Calculated properties

When the reaction Ru(cymene)(chd) → C16H21Ru* + H* (by C-H scission; Ru(cymene)(chd) = (1,3-cyclohexadiene)(p-cymene)ruthenium) on clean C54-TiSi2(001) (supercell area 1.57 nm², p_gas = 10 Pa) is calculated with transition-state theory on r²SCAN+rVV10 (remark: this method missed its lab check on sticking probabilities; a higher saddle may lie on the way; the slab has a lower form), the log10 of the reverse rate constant in s⁻¹ (250 °C) is 7.6 and the log10 of the reaction probability per collision (250 °C) is 0.0.
When the reaction Hf(NMe2)4 → C8H23HfN4* + H* (by C-H scission; Hf(NMe2)4 = tetrakis(dimethylamido)hafnium) at a full inhibitor layer of 1-hexyne (bound by BuCCH → C6H9* + ½ H2; 5.4 per nm²), less one molecule per cell, on bare tungsten(110) (supercell area 1.48 nm², p_gas = 10 Pa) is calculated with transition-state theory on rev-vdW-DF2//r²SCAN+rVV10 (remark: not checked against measurements; a product has no bond to the surface, and might desorb; with estimated vibrations), the log10 of the reverse rate constant in s⁻¹ (250 °C) is 3.8.
When the reaction Si-H* + RuO4 → Si-(RuO4·H)* on Si-H/NH-terminated β-Si3N4(0001) (6.0 and 6.0 nm⁻², respectively) (supercell area 1.50 nm², p_gas = 10 Pa) is calculated with transition-state theory on optB88-vdW//r²SCAN+rVV10 (remark: r2SCAN+rVV10 missed its lab check on sticking probabilities), the log10 of the reverse rate constant in s⁻¹ (250 °C) is -12.4 and the log10 of the reaction probability per collision (250 °C) is -1.1.
We ran transition-state theory on r²SCAN+rVV10 on the reaction GaCl3 → GaCl2* + Cl* on TiN(100) (clean surface) (supercell area 1.16 nm², p_gas = 10 Pa) (remark: this method missed its lab check on sticking probabilities; a higher saddle may lie on the way; other bonds change too; the saddle may be that of another motion) and found that its log10 of the reverse rate constant in s⁻¹ (250 °C) is 7.6.